Calculated properties

| crystal | symmetry | system | method | result |
|---|---|---|---|---|
| yavapaiite-type SrGeP2O8 | C2/m, no. 12 | neutral V(P), P-rich conditions | DFT-r2SCAN | unrelaxed defect formation energy 16.29 eV; variation of the total magnetic moment 1 Bohr magnetons |
| strontium aluminum germanide Sr3Al2Ge4 | C2/m, no. 12 | neutral V(Ge), under Ge-rich conditions, 4i site with fractional coordinates 0.29, 0, 0.94 | DFT-r2SCAN | unrelaxed defect formation energy 1.88 eV; variation of the total magnetic moment 0.0 Bohr magnetons |
| triclinic V2Mg2O7 | - | neutral Vac(O), under O-rich conditions, 2i site with fractional coordinates 0.32, 0.26, 0.23 | DFT-r2SCAN | unrelaxed defect formation energy 5.17 eV; variation of the total magnetic moment 2 Bohr magnetons |
| β-LaS2 | - | neutral V(La), La-rich conditions | DFT-r2SCAN | unrelaxed defect formation energy 9.39 eV |